Simulation summary

When the VRb₂Cl₄Br₂(100) surface (I4/mmm, No. 139) (10.6-Å-thick slab) is calculated with HSE06, the magnetic moment is 0.11 μB per atom.